crystal	system	theory	remark	result
Ca and Hf co-doped wurtzite AlN (25% and 25% of cation sites, respectively)	zero pressure, one Al24Ca12Hf12N48 SQS	r²SCAN+rVV10	-	CN_eff(Al) 3.9; average bond length l_av of Al 1.916 Å; CN_eff(Ca) 4.1; average bond length l_av of Ca 2.317 Å; CN_eff(Hf) 3.9; average bond length l_av of Hf 2.050 Å
layered hexagonal (held flat) Al0.75Sc0.25N with Y on 16.7% of the cation sites	stress-free, one quasi-random Al28Sc12Y8N48 cell	r²SCAN+rVV10	-	CN_eff(Al) 4.2; average bond length l_av of Al 1.983 Å; CN_eff(Y) 4.8; average bond length l_av of Y 2.240 Å; CN_eff(Sc) 4.8; average bond length l_av of Sc 2.127 Å
(Mg, Si)-codoped AlN in the rocksalt structure (25% and 25% of cation sites, respectively)	zero pressure, one Al24Mg12Si12N48 SQS	r²SCAN+rVV10	-	CN_eff(Al) 5.8; average bond length l_av of Al 2.021 Å; CN_eff(Si) 5.6; average bond length l_av of Si 1.923 Å; CN_eff(Mg) 5.9; average bond length l_av of Mg 2.112 Å
rs-Al0.67Sc0.33N with 2.08 cation% Y	zero pressure, one Al31Sc16YN48 SQS	r²SCAN+rVV10	-	CN_eff(Al) 5.8; average bond length l_av of Al 2.072 Å; CN_eff(Sc) 5.9; average bond length l_av of Sc 2.167 Å; CN_eff(Y) 5.9; average bond length l_av of Y 2.233 Å
cubic (B1) Al0.67Sc0.33N with 6.25% Zn on the cation sublattice and 2.08% compensating vacancies on the N sublattice	zero pressure, one Al29Sc16Zn3N47 SQS	r²SCAN+rVV10	-	CN_eff(Al) 5.7; average bond length l_av of Al 2.063 Å; CN_eff(Sc) 5.8; average bond length l_av of Sc 2.165 Å; CN_eff(Zn) 5.1; average bond length l_av of Zn 2.128 Å
In-doped wurtzite Al0.75Sc0.25N with In on 4.17% of cation sites	zero pressure, one Al34Sc12In2N48 SQS	r²SCAN+rVV10	-	CN_eff(Al) 4.0; average bond length l_av of Al 1.903 Å; CN_eff(Sc) 4.0; average bond length l_av of Sc 2.077 Å; CN_eff(In) 4.0; average bond length l_av of In 2.123 Å
zinc blende AlN with Ca on 4.17% of the cation sites and Ti on 4.17% of the cation sites	stress-free, one quasi-random Al44Ca2Ti2N48 cell	r²SCAN+rVV10	-	CN_eff(Al) 4.0; average bond length l_av of Al 1.896 Å; CN_eff(Ti) 4.0; average bond length l_av of Ti 1.919 Å; CN_eff(Ca) 4.0; average bond length l_av of Ca 2.207 Å
rutile-phase TiO2 containing 2 Al and 2 Sb in place of Ti atoms per 8 formula units	lowest arrangement found, stress-free, space group Cmmm	r²SCAN+rVV10	not checked against measurements	CN_eff(Al) 6; max. Al displacement from ideal site 0.00 Å; mean distance between antimony and its coordinating neighbours 1.979 Å; minimum Sb bond distance d_min 1.977 Å; CN_eff(Sb) 6; max. Sb displacement from ideal site 0.00 Å
wurtzite Al0.67Sc0.33N with B on 8.33% of the cation sites	(0001) film at +3% biaxial strain, one quasi-random Al28Sc16B4N48 cell	r²SCAN+rVV10	-	CN_eff(Al) 4.0; average bond length l_av of Al 1.924 Å; CN_eff(Sc) 4.3; average bond length l_av of Sc 2.122 Å; CN_eff(B) 2.9; average bond length l_av of B 1.519 Å
w-Al0.67Sc0.33N with 2.08% P on the anion sublattice	zero pressure, one Al32Sc16PN47 SQS	r²SCAN+rVV10	-	CN_eff(Al) 3.9; average bond length l_av of Al 1.908 Å; CN_eff(Sc) 4.0; average bond length l_av of Sc 2.084 Å; CN_eff(N) 3.8; average bond length l_av of N 1.947 Å
B-doped wurtzite Al0.67Sc0.33N with B on 12.5% of cation sites	zero pressure, one Al26Sc16B6N48 SQS	r²SCAN+rVV10	-	CN_eff(Al) 4.0; average bond length l_av of Al 1.899 Å; CN_eff(Sc) 4.1; average bond length l_av of Sc 2.096 Å; CN_eff(B) 2.9; average bond length l_av of B 1.501 Å
wurtzite AlN with Zn on 8.33% of the cation sites and Zr on 8.33% of the cation sites	(0001) film at 0% biaxial strain, one quasi-random Al40Zn4Zr4N48 cell	r²SCAN+rVV10	-	CN_eff(Al) 4.0; average bond length l_av of Al 1.895 Å; CN_eff(Zn) 3.9; average bond length l_av of Zn 2.036 Å; CN_eff(Zr) 4.0; average bond length l_av of Zr 2.056 Å
Hf-doped layered hexagonal Al0.75Sc0.25N with charge-compensating cation vacancies (Hf on 6.25%, vacancies on 2.08% of cation sites), layers held flat	zero pressure, one Al32Sc12Hf3N48 SQS	r²SCAN+rVV10	-	CN_eff(Al) 4.5; average bond length l_av of Al 1.965 Å; CN_eff(Sc) 4.8; average bond length l_av of Sc 2.108 Å; CN_eff(Hf) 4.8; average bond length l_av of Hf 2.084 Å
Ga and Gd co-doped wurtzite AlN (12.5% and 12.5% of cation sites, respectively)	zero pressure, one Al36Ga6Gd6N48 SQS	r²SCAN+rVV10	-	CN_eff(Al) 4.0; average bond length l_av of Al 1.904 Å; CN_eff(Gd) 4.0; average bond length l_av of Gd 2.215 Å; CN_eff(Ga) 4.0; average bond length l_av of Ga 1.968 Å
layered h-Al0.75Sc0.25N (constrained flat) doped with 2.08 cat.% Mg and with O on 2.08% of the anion sites	zero pressure, one Al35Sc12MgN47O SQS	r²SCAN+rVV10	-	CN_eff(Al) 4.6; average bond length l_av of Al 1.968 Å; CN_eff(Sc) 4.9; average bond length l_av of Sc 2.100 Å; CN_eff(Mg) 4.7; average bond length l_av of Mg 2.062 Å
zincblende Al0.67Sc0.33N with 12.5% In cation substitution	zero pressure, one Al26Sc16In6N48 SQS	r²SCAN+rVV10	-	CN_eff(Al) 4.0; average bond length l_av of Al 1.916 Å; CN_eff(Sc) 4.0; average bond length l_av of Sc 2.078 Å; CN_eff(In) 4.0; average bond length l_av of In 2.138 Å
layered hexagonal phase of Al0.75Sc0.25N with a lanthanum cation fraction of 12.5%, constrained to stay flat	zero pressure, one Al30Sc12La6N48 SQS	r²SCAN+rVV10	-	CN_eff(Al) 4.3; average bond length l_av of Al 1.974 Å; CN_eff(La) 4.8; average bond length l_av of La 2.382 Å; CN_eff(Sc) 4.7; average bond length l_av of Sc 2.133 Å
(Zn, Hf)-codoped AlN in the rocksalt structure (25% and 25% of cation sites, respectively)	zero pressure, one Al24Zn12Hf12N48 SQS	r²SCAN+rVV10	-	CN_eff(Al) 5.6; average bond length l_av of Al 2.060 Å; CN_eff(Hf) 5.8; average bond length l_av of Hf 2.159 Å; CN_eff(Zn) 5.6; average bond length l_av of Zn 2.185 Å
(Mg, Ti)-codoped AlN in the rocksalt structure (12.5% and 12.5% of cation sites, respectively)	zero pressure, one Al36Mg6Ti6N48 SQS	r²SCAN+rVV10	-	CN_eff(Al) 5.9; average bond length l_av of Al 2.033 Å; CN_eff(Ti) 5.9; average bond length l_av of Ti 2.050 Å; CN_eff(Mg) 6.0; average bond length l_av of Mg 2.115 Å
antipolar orthorhombic Pbca HfO2 with an aluminum cation fraction of 6.25% and a compensating oxygen-vacancy concentration of 1.56% of O sites	polar-phase (111) in-plane lattice, ε_∥ = -2%, this phase in its lowest-energy epitaxial orientation, single quasirandom Hf30Al2O63 supercell	r²SCAN+rVV10	-	CN_eff(Al) 5.8; average bond length l_av of Al 1.954 Å; CN_eff(Hf) 6.7; average bond length l_av of Hf 2.113 Å; CN_eff(O) 3.4; average bond length l_av of O 2.100 Å
wurtzite Al0.67Sc0.33N with Ca on 2.08% of the cation sites and Si on 2.08% of the cation sites	stress-free, one quasi-random Al30Sc16SiCaN48 cell	r²SCAN+rVV10	-	CN_eff(Al) 4.0; average bond length l_av of Al 1.909 Å; CN_eff(Sc) 4.0; average bond length l_av of Sc 2.074 Å; CN_eff(Ca) 3.9; average bond length l_av of Ca 2.249 Å
polar orthorhombic (Pca21) Hf0.5Zr0.5O2 with Al on 12.5% of the cation sites and Ta on 12.5% of the cation sites	zero pressure, one Hf12Zr12Al4Ta4O64 SQS	r²SCAN+rVV10	-	CN_eff(Al) 5.4; average bond length l_av of Al 1.931 Å; CN_eff(Hf) 6.4; average bond length l_av of Hf 2.112 Å; CN_eff(Zr) 6.3; average bond length l_av of Zr 2.123 Å